DFT results

EAM (force field) predicts that the rhombohedral NiCu2Al4 (11-20) surface (#160) (4.1 Å thick film) has a specific surface energy of 1.36 J/m². PW91 predicts that the (0001) surface of α-quartz SiO2 (P3221) (7.3 Å film) (remark: doubtful: it includes the strain energy of another functional's geometry) has a specific surface energy of 2.30 J/m². In experiments on SiO2 (quartz, P3121), the mean surface energy is 0.78 J/m² (powder). revPBE gives the corundum-type gallium oxide (0001) surface (9.1 Å thick film) (remark: doubtful: it includes the strain energy of another functional's geometry) a specific surface energy of 0.90 J/m². DFT (PBEsol) predicts that the monoclinic OsSbSe (001) surface (#14) (8.8 Å thick film) has a specific surface energy of 1.32 J/m². PET-OMat-S (machine-learned potential) gives the rhombohedral PbCdTe2 (11-20) surface (#166) (9.0 Å thick film) a specific surface energy of 0.11 J/m². PET-MAD-S 1.6+D3(BJ) (machine-learned potential) predicts that the (001) surface of TiO2(B) (C2/m) (6.3 Å film) has a specific surface energy of 0.75 J/m². Experiment gives TiO2 (rutile, P42/mnm) a mean surface energy of 2.2 J/m² (anhydrous surface). revPBE gives the monoclinic CoNiSi2 (001) surface (#4) (13.4 Å thick film) (remark: doubtful: it includes the strain energy of another functional's geometry) a specific surface energy of 1.24 J/m². DFT-LDA predicts that the (100) surface of NaAg2SbS4 (I-42m) (6.1 Å film) has a specific surface energy of 0.42 J/m². r²SCAN+rVV10 gives the orthorhombic CuIn4 (110) surface (#68) (8.2 Å thick film) (remark: doubtful: it includes the strain energy of another functional's geometry) a specific surface energy of 0.77 J/m². MACE-MPA-0 (machine-learned potential) gives the tetragonal W2GeSi3 (110) surface (#99) (9.2 Å thick film) a specific surface energy of 1.75 J/m². DFT (PBEsol) predicts that the (010) surface of orthorhombic CdSb (cadmium antimonide) (#61) (8.4 Å thick film) (remark: doubtful: it includes the strain energy of another functional's geometry) has a specific surface energy of 0.36 J/m². MACE-MPA-0 (machine-learned potential) predicts that the orthorhombic HfZrTiN3 (010) surface (#44) (6.7 Å thick film) has a specific surface energy of 1.39 J/m². DFT (PBEsol) gives the (10-10) surface of hcp Sc (P63/mmc) (14.4 Å film) (remark: doubtful: it includes the strain energy of another functional's geometry) a specific surface energy of 1.29 J/m². DFT-LDA predicts that the trigonal Al2NP (11-20) surface (#156) (7.0 Å thick film) (remark: doubtful: it includes the strain energy of another functional's geometry) has a specific surface energy of 0.66 J/m². DFT (PBEsol) predicts that the (11-20) surface of NiCuAl (P3m1) (6.7 Å film) has a specific surface energy of 1.83 J/m². RPBE predicts that the (001) surface of PdAl (P213) (9.8 Å film) (remark: doubtful: it includes the strain energy of another functional's geometry) has a specific surface energy of 1.24 J/m².